Computed values

Task: estimate the BEEF-vdW result for ordered CuAl₀.₅Ga₀.₅I₄ (space group C2) (remark: doubtful).
Answer: directionally averaged hole effective mass (harmonic mean) 1.570 mₑ

Task: estimate the DFT-PBEsol result for Rb5AuI4 (space group I4/mmm) (+1.5% biaxial strain in the (001) plane).
Answer: energy relative to the unstrained structure 1.828 meV per atom and direction-averaged in-plane stress σip (positive for tension) 0.395 GPa